HSE06 ΔSCF on r²SCAN+rVV10 geometries gives a surface Zn atom (bonded to 3 O, and to Cl of the adsorbate; 0.8 Å below the adsorbate-free surface's top heavy atom) beside intact adsorbed Si2Cl6 on non-crystalline InGaZnO4 carrying 6.9 OH per nm² of surface (surface coverage 0.86 nm⁻²) (remark: its lab check passed, but had no case like this; one small patch, and a learned potential made the glass; the surface is metastable, as it has a lower form; its calibration, in a metal, may not carry over; at best metastable, as a reacted form is lower; a bond of the surface opens) a core-level Zn 2p3/2 binding energy (from the vacuum level of the adsorbate-free surface, calibrated to one measured line) of 1026.90 eV.
PBEsol ΔSCF on r²SCAN+rVV10 geometries predicts that a surface Zn atom (bonded to 3 O, and to F of the adsorbate; 1.2 Å below the adsorbate-free surface's top heavy atom) beside reacted HF (split into F (on Zn) and H (on O)) on hydroxylated wurtzite ZnO(0001) surface with 5.6 OH per nm² in bridge sites (surface coverage 0.92 nm⁻²) (remark: its lab check passed, but had no case like this; the slab has an unscreened polarization field; the slab's own field lowers the top's lines by roughly 0.2 eV against the substrate's; its calibration, in a metal, may not carry over; other products may be lower) has a core-level Zn 2p3/2 binding energy (from the vacuum level of the adsorbate-free surface, calibrated to one measured line) of 1024.23 eV.